First-principles data

Q: What does PBEsol ΔSCF on r2SCAN+rVV10 geometries give for a surface Mo atom (bonded to 10 Mo, and to C of the adsorbate; level with the adsorbate-free surface's top heavy atom; one of 3 alike) beside the adsorbed product of the step SiMe3* → SiMe2* + Me* (earlier: SiMe3(NMe2) dissociates at its bond to NMe2) on clean Mo(110) (at a coverage of 0.89/nm²) (remark: its lab check passed, but had no case like this; the product may have lower forms)?
A: The E<sub>B</sub>(Mo 3d5/2) (E<sub>F</sub> = 0, calibrated to one experimental line) is 227.74 eV and the Mo 3d5/2 binding energy shift relative to the substrate peak is -0.15 eV.